Simulation summary

free-standing wurtzite (P6_3mc) GaN(0001) slab with 6 cation layers, 2×2 cell, with 4 × (OH⁻ added on the positive face and H⁺ added on the negative face) per 35 Å² cell by r²SCAN+rVV10 (remark: not checked against measurements; unsure, as the film's gap is nearly or fully closed in r2SCAN+rVV10; rough) -> singlet-to-triplet excitation energy 1.2 eV